At the DFT-r2SCAN level, CoMnN2 [I-42d, tetragonal] shows a relative change in magnetic moment per unit volumetric strain, (dM/M)/(dV/V) of 1.76 and a K of 170 GPa.

According to DFT-r2SCAN, Na2CoCuH6 [P-3m1] has a r2SCAN band gap before spin-orbit correction of 0.93 eV.

At the r2SCAN+rVV10 level, MnSbTe4 [C2/m, monoclinic] shows an average net Bader charge per Mn atom of 0.87 e, an average net Bader charge per Sb atom of 0.55 e and an average net Bader charge per Te atom of -0.36 e.

At the DFT-r2SCAN level, NbCo9Al2 [P4/mmm] shows an interband ε_2 averaged over 800–2500 nm of 38.

According to DFT-r2SCAN, La2AuGa3Al4 [P-4m2, tetragonal] has an imaginary dielectric function ε_2 (interband only) at 3 eV of 20 and an imaginary dielectric function ε_2 (interband only) at 5 eV of 7.1.

According to DFT-r2SCAN, Ca3GaGe3 [Imm2, orthorhombic] has a maximum ρλ over the transport axes of 80.9 ×10⁻¹⁶ Ω m².

At the DFT-HSE06 level, NiMnTaO6 [P42nm, tetragonal] shows a maximum magnitude of the atomic-sphere moment μ(Mn) of 2.64 Bohr magnetons and a maximum magnitude of the atomic-sphere moment μ(Ni) of 0.96 Bohr magnetons.

According to DFT-r2SCAN, costibite cobalt antimony sulfide has an elastic stiffness constant C44 of 106 GPa, an elastic stiffness constant C55 of 67.3 GPa and an elastic stiffness constant C66 of 95.0 GPa.

According to r2SCAN+rVV10, RbNaCu2I4 [I222] has an effective hole mass parallel to b of 1.1 m0, a hole effective mass along c of 1.9 m0 and a hole mass along the a-axis of 2.4 m0.

At the r2SCAN+rVV10 level, LaInSe2 [R-3m, rhombohedral] shows an in-plane electron effective mass m*_ab of 0.83 m0 and an electron effective mass along [001] of 1.9 m0.

According to DFT-r2SCAN, Cu5O4(PO4)2 [P-1, triclinic] has an average net Bader charge per Cu atom of 1.37 e, an average net Bader charge per P atom of 3.86 e and an average net Bader charge per O atom of -1.22 e.

At the r2SCAN+rVV10 level, KLiTiI6 [P312, trigonal] shows an EFG asymmetry parameter η at the Ti site of 0.00, a magnitude of the Ti quadrupole coupling constant of 1.37 MHz, a highest ν_NQR(Ti) of 0.293 MHz, an electric field gradient V_zz at I of 31.0 ×10²¹ V/m², an EFG asymmetry parameter η at the I site of 0.02 and a magnitude of the I quadrupole coupling constant of 515 MHz.

At the DFT-r2SCAN level, Pd4Ge [Cmmm, orthorhombic] shows a formation energy from the elements of -0.3 eV per atom.

According to r2SCAN+rVV10, CsRb2AlBi2 [Ibam, orthorhombic] has an average Bader volume of Cs of 43.3 Å³, an average Bader volume of Rb of 34.5 Å³, an average Bader volume of Al of 15.2 Å³ and an average Bader volume of Bi of 64.3 Å³.

According to DFT-r2SCAN, Pt6ZnIn [P4/mmm] has an average volume per atom of 15 Å^3/atom.

According to DFT-r2SCAN, V5CoIr4 [P4/mmm, tetragonal] has an average Bader volume of V of 9.3 Å³, an average Bader volume of Co of 13.6 Å³ and an average Bader volume of Ir of 18.4 Å³.